DFT results

* hafnium platinum aluminum germanide (Hf3PtAl3Ge2) in P-62m, (10-10) facet, 17.6 Å thick film: SG4 average DOS within approximately ±0.2 eV of the Fermi level 0.582 states/eV per atom
* MoIr intermetallic in P4/mmm, (110) facet, 7.7 Å thick film: DFT-PBEsol average DOS within approximately ±0.2 eV of the Fermi level 1.021 states/eV per atom